Calculated properties

NaInHfF6 (P312) (+3% biaxial strain in the (10-10) plane, other dimensions held) was studied in r²SCAN, where its calculated band gap equals 4.79 eV.